Crystal & Case & Functional & Remark & IAO atomic charge of zinc in the electronic ground state [e] \\
\hline
amorphous SiO2 on amorphous InGaZnO4 & Zn atom (bonded to 4 O at 1.92 to 2.00 Å; 2.4 Å from the defect's centre; 0.4 Å into the amorphous InGaZnO4 from the interface) at an O vacancy with added 2 H (charge +2; 1.0 Å into the amorphous SiO2 from the interface) in a stack & DFT-HSE06 & one small model of the interface; includes a wider rearrangement of the stack & 1.55 \\